Computed values

We ran DFT-PBEsol on orthorhombic Ba4SeS2Te (space group Pmmm, #47) (+0.5% uniaxial strain along [001]) and found that its energy relative to the unstrained cell is 0.131 meV/atom and its uniaxial stress, positive in tension is 0.239 GPa.
We ran DFT-PBEsol on orthorhombic SiSn (space group Pmma, #51) and found that its bulk modulus is 60 GPa.
We ran r²SCAN+D3(BJ) on orthorhombic Be2PdO4 (space group Cmmm, #65) and found that its energy of formation is -1.4 eV/atom.
When rhombohedral SrAl2Zn2Ga2 (space group R-3m, #166) is calculated with PET-OMat-S (machine-learned potential), the shear modulus (Hill average) is 15.05 GPa, the Young's modulus (Hill average) is 40.44 GPa, the elastic constant C11 is 77.68 GPa, the elastic constant C12 is 48.52 GPa, the elastic constant C13 is 18.17 GPa and the elastic constant C33 is 69.80 GPa.
When Nb4V2CN5 (space group P3m1) is calculated with SCAN (remark: doubtful: it includes the strain energy of another functional's geometry), the energy of formation is -1.1 eV/atom.
We ran DFT-r2SCAN on Ruddlesden-Popper Ba2ZrO4 (space group I4/mmm) (+2% uniaxial strain along [100]) and found that its energy relative to the unstrained cell is 3.727 meV/atom and its uniaxial stress, positive in tension is 3.629 GPa.
When tetragonal RuAsO4 (space group I41md, #109) is calculated with DFT-PBEsol, the lowest optical phonon at the zone centre (negative if imaginary) is 129.8 cm⁻¹.
When tetragonal BaGa2Ge2 (space group I4/mmm, #139) is calculated with HISS+SOC, the computed band gap is 0.0 eV.